1. CaInF6, (001)-oriented film, approximately 13 Å thick, with Br on the outermost F sites: HSE06 work function 8.43 eV
2. Co3Pd [No. 194], (0001)-oriented surface, slab thickness = 8.2 Å: PBEsol work function 5.12 eV
3. BaAu2GaSi [No. 129]: PBEsol elastic constant C33 124.3 GPa, elastic constant C44 43.54 GPa, Poisson's ratio (Hill average) 0.319, longitudinal speed of sound in a polycrystal 3.671 km/s, transverse speed of sound in a polycrystal 1.893 km/s, elastic Debye temperature 227.8 K
4. Ta2Ru3IrAl2 [No. 99]: PET-OMAD-S (machine-learned potential) shear modulus (Hill average) 94.14 GPa, Young's modulus (Hill average) 248.9 GPa, elastic constant C11 293.0 GPa, elastic constant C12 192.9 GPa, elastic constant C13 194.7 GPa, elastic constant C33 360.2 GPa
5. HfTi6Sn4 [No. 166]: PET-OMat-S (machine-learned potential) (remark: without LO-TO splitting) highest zone-center phonon frequency 264 cm⁻¹
6. WTi2Si2C5 [R3m], B substituting for C (site 3 of 5), 1 in 20: r2SCAN+SOC (remark: doubtful: it includes the strain energy of another functional's geometry) substitution energy 1.97 eV
7. γ-silver tungstate [No. 227]: PET-OMat-S (machine-learned potential) volume 15.4 Å³ per atom
8. InAlBP3 [P3m1], As substituting for P (next to 1 B), 1 in 27: r2SCAN+SOC substitution energy 0.51 eV
9. Ni4Si [I4/m]: HSE06 density of states within about 0.2 eV of the Fermi level 0.519 states/eV per atom
10. plutonium monobismuthide (PuBi) [No. 225], (110)-oriented surface, slab thickness = 8.9 Å: BEEF-vdW (remark: not the ground state) calculated band gap 0.00 eV
11. YMoN3 [No. 11], (010)-oriented surface, slab thickness = 5.4 Å: HISS calculated smallest direct gap 2.617 eV
12. scheelite-type cesium pertechnetate [No. 88], (001)-oriented surface, slab thickness = 10.4 Å: HSE06 surface energy 0.10 J/m²